Simulation summary

crystal, case, functional, remark, result
structural model 2 of SiO2 on (001)-oriented Si, Si atom (bonded to 1 O at 1.68 Å and 3 Si at 2.36 to 2.38 Å; 1.9 Å from the defect's centre; 2.6 Å into the Si from the interface) at a regular Si-Si bond with added Cl (charge 0; spin moment 1 μB; 1.0 Å into the Si from the interface) in a stack, PBEsol ΔSCF on HSE06 geometries, "atoms' shifts narrowly missed their lab check; one small model of the interface; the named bond stays whole, and another breaks; the frozen core made Si's shifts 12% too large in test molecules", initial-state contribution to the Si 2p core-level shift relative to the same atom without the defect -0.04 eV; final-state term of ΔE_B(Si 2p) relative to the same atom in the defect-free model 0.09 eV
SiO2/4H-SiC(1-100) interface, Si atom (bonded to 4 O at 1.58 to 1.81 Å; 3.9 Å from the defect's centre; 3.0 Å into the amorphous SiO2 from the interface) at an O vacancy (charge +1; spin moment 1 μB; 4.6 Å into the amorphous SiO2 from the interface) in a stack, PBEsol ΔSCF on HSE06 geometries, atoms' shifts narrowly missed their lab check; one small model of the interface; atoms move off their sites; the frozen core made Si's shifts 12% too large in test molecules; not converged with the cell's size, initial-state contribution to the Si 2p core-level shift relative to the same atom without the defect 0.94 eV
HfO2/SiO2 on (001) Si0.75Ge0.25 coherently strained to silicon, "Si atom (bonded to 1 H at 1.48 Å, 2 Si at 2.34 to 2.36 Å and 1 Ge at 2.39 Å; bonded to the added H; 1.5 Å into the Si0.75Ge0.25 from the Si0.75Ge0.25/SiO2 interface at the channel's upper face) at a Si vacancy with added 3 H (charge 0; spin moment 1 μB; 2.9 Å into the Si0.75Ge0.25 from the Si0.75Ge0.25/SiO2 interface at the channel's upper face) in a stack", PBEsol ΔSCF on HSE06 geometries, atoms' shifts narrowly missed their lab check; one small model of the interface; the alloy is an ordered stand-in; the frozen core made Si's shifts 12% too large in test molecules, initial-state contribution to the Si 2p core-level shift relative to the same atom without the defect -0.32 eV; final-state term of ΔE_B(Si 2p) relative to the same atom in the defect-free model 0.20 eV